Calculated properties

crystal	case	method	remark	result
suspended 5-cation-layer-thick membrane cut parallel to the (110) plane of polar orthorhombic HfO2 (Pmn2_1)	H2O adsorbed on both surfaces at 2 per 47 Å² each, indexed to lattice parameters 3.4, 5.1 and 3.8 Å	r²SCAN+rVV10	not checked against measurements; sensitive to the arrangement of H	average cation–OH bond length for OH coordinated to 2 cations on the higher-vacuum-level face 2.12 Å; avg. Bader charge of 2-fold cation-coordinated OH on the slab face with higher E_vac -0.68 e
substrate-free Hf0.5Zr0.5O2 film with a thickness of 4 cation layers, cut parallel to the (111) plane of the polar Pca21 crystal	polar along c, Hf and Zr ordered in alternate layers, positive face carrying 1 extra OH⁻ and negative face 1 extra H⁺ per 45 Å²	r²SCAN+rVV10	not checked against measurements	mean bond length ⟨d⟩ between OH and its 2 cation neighbours on the face with negative bound charge 2.20 Å; average Bader charge of OH coordinated to 2 cations on the negatively polarized surface -0.71 e
substrate-free ZrO2 film with a thickness of 6 cation layers, cut parallel to the (001) plane of the polar Pca21 crystal	polar c axis, 1 HF adsorbed on each surface per 27 Å² cell, surfaces labeled by the as-cut polarization	r²SCAN+rVV10	not checked against measurements; the film left that phase as it relaxed, and what it became depends on the search	mean bond length ⟨d⟩ between OH and its 2 cation neighbours on the face with negative bound charge 2.19 Å; average Bader charge of OH coordinated to 2 cations on the negatively polarized surface -0.69 e